DFT results

r2SCAN+rVV10 gives CsSmSe4 [P4/nbm] an effective hole mass parallel to the ab plane of 0.31 mₑ.